{"formula": "CuZn2(AsO4)2", "sg": "P-1", "case": "(001) surface, ending in O over O and Zn, from the bulk band edges", "xc": "r²SCAN", "electron affinity (EA) [eV]": 5.93}